Task: estimate the r²SCAN result for La2O3 (space group R-3m).
Answer: magnetization M 0.00 Bohr magnetons per atom

Task: estimate the r²SCAN result for Hf3GaN5 (space group P21/m).
Answer: magnetization M 0.00 Bohr magnetons per atom

Q: What does r²SCAN give for MoSr2OS3 (space group P1)?
A: The magnetization M is 0.01 Bohr magnetons per atom.

Task: estimate the r²SCAN result for BiRuTcO6 (space group P-31c).
Answer: magnetization M 0.00 Bohr magnetons per atom

Task: estimate the r²SCAN result for Al4Fe16Ge3O32 (space group P1) (remark: the magnetic order is undecided).
Answer: magnetization M 0.47 Bohr magnetons per atom

Task: estimate the r²SCAN result for BaCd2As2O8 (space group R-3).
Answer: magnetization M 0.00 Bohr magnetons per atom

Task: estimate the r²SCAN result for Mg5SiP2 (space group R-3m).
Answer: magnetization M 0.00 Bohr magnetons per atom

Task: estimate the r2SCAN+U+rVV10 result for SnMnZn2O6 (space group R-3m) (remark: the magnetic order is undecided).
Answer: magnetization M 0.34 Bohr magnetons per atom

Q: What does r2SCAN+rVV10 give for Bi2AgSbO6 (space group P21/c)?
A: The magnetization M is 0.00 Bohr magnetons per atom.

Q: What does r2SCAN+rVV10 give for ReN2H8O3 (space group P1) (remark: the magnetic order is undecided)?
A: The magnetization M is 0.00 Bohr magnetons per atom.

Task: estimate the HSE result for Zr2WN4 (space group P63/m).
Answer: magnetization M 0.00 Bohr magnetons per atom

Q: What does r²SCAN give for Hf2ZnCaN4 (space group P3m1)?
A: The magnetization M is 0.00 Bohr magnetons per atom.

Q: What does r2SCAN+rVV10 give for GaSb3O6 (space group P-1)?
A: The magnetization M is 0.00 Bohr magnetons per atom.

Task: estimate the r²SCAN result for Co6C9H14Se6 (space group Cm).
Answer: magnetization M 0.00 Bohr magnetons per atom

Task: estimate the r2SCAN+rVV10 result for Bi2IrO5 (space group Pc).
Answer: magnetization M 0.00 Bohr magnetons per atom

Q: What does r²SCAN give for VNbO5 (space group I-4)?
A: The magnetization M is 0.00 Bohr magnetons per atom.